Simulation summary

When Ga6Te4SeS in Cm is calculated with vdW-DF-cx (remark: doubtful: it includes the strain energy of another functional's geometry), the energy of mixing from Ga3Te2Se and Ga3Te2S in the C2/m structure is 0.547 meV/atom.